Simulation summary

gaseous InC8H18NO, the monomer of In2(C6H12NO)2(Me)4 (C6H12NO has SMILES CC([O-])=NC(C)(C)C), from the crystal with space group P-1, hypothetical packing copied from the Al analogue
functional: rev-vdW-DF2
lowest harmonic frequency ω_min: 31 1/cm

In-Zn-O in the amorphous phase (In:Zn at. ratio 1:1), O atom (bonded to 3 In and 1 Zn; 3.57 Å from the defect) at an O vacancy holding one H (charge -1; as H on metal; the missing O was bonded to 1 In and 3 Zn; nearest metals Zn at 2.2 Å, Zn at 2.2 Å, Zn at 2.2 Å, In at 2.3 Å and Zn at 2.7 Å)
functional: r²SCAN
remark: such values missed their lab check; a learned potential made the glass; it may ionize in a larger cell; metals trap two of the electrons, and in HSE06 such forms are almost never as stable as charge +1
¹⁷O C_Q: 2.17 MHz
electric-field-gradient (EFG) asymmetry η: 0.30

bulk crystalline LaCl3 (P63/m), etch reaction LaCl3(s) + NH3(g) → LaCl2(NH2)(g) + HCl(g)
functional: r2SCAN+rVV10
overall reaction energy per atom removed: 4.88 eV

HfZrO4 (Pc), Al_Hf–Sr_Hf pair, polar orthorhombic phase, Hf and Zr in alternate (001) planes, charge -3, atom: Sr with 8 O at 2.34 to 3.06 Å, part of the defect
functional: r2SCAN ΔSCF
remark: such values missed their lab check, which had only other elements
Sr 3d core-level binding energy shift relative to substitutional Sr on the Hf site in charge state -2: 0.21 eV
initial-state contribution to the Sr 3d core-level shift relative to substitutional Sr on the Hf site in charge state -2: 0.20 eV
final-state contribution to the Sr 3d core-level shift relative to Sr on the Hf site in charge state -2: 0.01 eV

gas-phase dissociative electron attachment e⁻ + V(tBu)Cl3 → V(tBu)Cl2⁻ (rearranged) + Cl
functional: B2GP-PLYP-D3(BJ)//ωB97X-D3(BJ)
remark: not checked against measurements; spin-contaminated
thermochemical threshold Eth(0 K): 1.28 eV

aqueous-phase reaction between H2O and Si(OH)3(CH2F) forming CH3F and Si(OH)4, undissociated molecules at 1 mol/L in pure water, no explicit solvent
functional: ωB97M-V/C-PCM//B3LYP-D4
remark: checked against only a few measurements
ΔG of reaction (25 °C): -128.2 kJ mol⁻¹

the reaction CHCHCCHCCH* → CHCHCCHCC* + H* on Ir(100)
functional: RPBE//rev-vdW-DF2
Ea from the adsorbed reactant: 0.98 eV

tin-doped GaSb (F-43m) with a dopant concentration of 5.5×10²⁰ atoms/cm³ (3.12% of the antimony replaced), periodic array of neutral dopants, at the undoped r2SCAN+rVV10 lattice, no spin-orbit coupling
functional: r²SCAN
remark: the same calculation in HSE06 missed its lab check
calculated hole-induced band gap change in the pristine host (jellium model, equal carrier density): 0.001 eV
shift of the absorption edge to higher energy in the dopant-free host with the same number of holes in jellium: 0.487 eV
hole optical effective mass (undoped host, same hole concentration, jellium background): 0.321 m₀
unscreened plasma energy Ep of the host crystal with the same hole density compensated by jellium instead of dopant ions: 1.54 eV

CuAu-I ordered InGaAs2 (P-4m2), Cu_Ga, net spin 1 μB at charge -1 and 0 μB at charge -2
functional: HSE06
remark: such values missed their lab check
Franck–Condon energy EFC in final charge state -1, from the ground-state geometry of initial charge state -2: 0.09 eV
mean number of phonons emitted (Huang–Rhys factor) on relaxing in charge state -1 from the charge -2 geometry: 7.2
effective harmonic phonon energy of the q = -1 potential energy curve in the -1/-2 configuration coordinate diagram: 11 meV
Franck–Condon energy EFC in final charge state -2, from the ground-state geometry of initial charge state -1: 0.10 eV
mean number of phonons emitted (Huang–Rhys factor) on relaxing in charge state -2 from the charge -1 geometry: 7.5
effective harmonic phonon energy of the q = -2 potential energy curve in the -1/-2 configuration coordinate diagram: 11 meV

amorphous InGaZnO4 with 6.9 OH groups/nm², N atom (in C4H13N2OTi; bonded to 2 C and Ti, and to Ga of the surface) of the adsorbed product of the step O-Ti(NMe2)3* + H2O → O-Ti(NMe2)2(OH)* + HNMe2 (earlier: Ti(NMe2)4 binds at O-H and loses NMe2 as HNMe2), coverage 0.86 per nm²
functional: HSE06 ΔSCF on r2SCAN+rVV10 geometries
remark: its lab check passed, but had no case like this; one small patch, and a learned potential made the glass; the surface is metastable, as it has a lower form; the product may have lower forms
N 1s binding energy (referenced to the vacuum level of the adsorbate-free surface, calibrated to one measured line): 403.36 eV

C (Fd-3m), Be_C–V_C pair, charge +1, spin 1/2, about Cs symmetry, nucleus: C with 4 C at 1.53 to 1.56 Å, 5.97 Å from the atom with the most spin, mean of 2 alike
functional: HSE06
remark: may not be the lowest state of this charge
carbon-13 contact hyperfine coupling: 13.0 MHz
dipolar ¹³C hyperfine coupling constant T (A∥ = a_iso + 2T): 2.41 MHz
N↑ − N↓ in the atom's Voronoi cell: 0.018 electrons
local s-channel spin population (PAW-sphere projection): 0.002 electrons
local p-channel spin population (PAW-sphere projection): 0.011 electrons

dissociation step *CH3N(CH)CHCH → *CH3NCH + *C2H2 on the (110) facet of CoSi2 terminated by both Co and Si
functional: rev-vdW-DF2
remark: not checked against measurements
reaction energy with each species adsorbed separately: -0.35 eV

Ga-Zn-O in the amorphous phase (Ga:Zn at. ratio 5:1), O atom (neighbours Ga at 1.88 Å (which has 4 O), Ga at 1.90 Å (5 O), Ga at 1.91 Å (4 O); 2.16 Å from the defect) at an O vacancy (charge +2; the missing O was bonded to 2 Ga and 1 Zn; nearest metals Ga at 2.1 Å, Ga at 2.5 Å, Zn at 2.6 Å, Ga at 2.9 Å and Ga at 3.3 Å), 1 eV broadening, energy scale calibrated to ZnO's measured peak
functional: r2SCAN with half a core hole
remark: not checked against measurements; a learned potential made the glass; includes a lasting rearrangement of the glass
σ_peak (O K-edge absorption, 1st of 2 peaks): 1.38 Mb
oxygen K-edge photoabsorption cross section at peak 2 of 2: 1.30 Mb

the aqueous cleavage of the Sn-O bond of Sn(CH3)(OH)2-OSn(OH)2CH3 (a cluster model of a tin-oxo resist) by Cl⁻, 3 further explicit waters, etchant at 1 mol/L, a path on which the metal first binds the new group
functional: LC-ωPBE-D3(BJ)/SMD//B3LYP-D4
remark: this method missed its lab check; the metal has fewer neighbors than in many solids, so may react far more easily than its film; the metal may hold too few waters; ωB97M-V's barriers on metals are below measured ones; forms with a further bridge, which can be much lower, were left out
Gibbs energy of activation at 25 °C taken as the largest increase from the reactants or any preceding minimum: 26.0 kJ mol⁻¹
base-10 logarithm of the per-bond Eyring rate in s⁻¹ at 25 °C and an etchant concentration of 1 mol L⁻¹: 8.2

surface reaction SiIN(CH3)2_ads → SiN(CH3)2_ads + I_ads on Ti5Si3(0001), Si/Ti termination
functional: optB88-vdW//rev-vdW-DF2
remark: the same calculation in rev-vdW-DF2 missed its lab check; the program warned about an electronic state
Ea from the adsorbed reactant: 0.94 eV

Ni2Al3 (P-3m1), suspended 0.74 nm diameter [10-10]-oriented nanowire, 22 atoms per repeat, as Al14Ni8, 300 K, current along the wire
functional: PBEsol on rescaled r2SCAN geometries
remark: not checked against measurements; partly reconstructed from the ideal cut; a lower structure may have been missed
ballistic conductance for a Fermi level shift of -0.2 eV: 2.73 G₀
ballistic conductance for a Fermi level shift of -0.1 eV: 2.70 G₀
ballistic conductance for a Fermi level shift of +0.1 eV: 2.41 G₀
ballistic conductance for a Fermi level shift of +0.2 eV: 2.97 G₀